Computed values

compound	symmetry	case	method	result
TiGeO₄	Pmmm	oxygen-site fluorine (next to 1 Ge and 2 Ti), 1/24 substitution	DFT-r2SCAN	theoretical widest gap near the Fermi level 1.710 eV; theoretical gap between filled and empty levels 0.183 eV
CuGa₂AsSe₂	Cmc2₁	(110) slab, 11.9 Å thick film	DFT-r2SCAN	surface energy 0.36 J/m2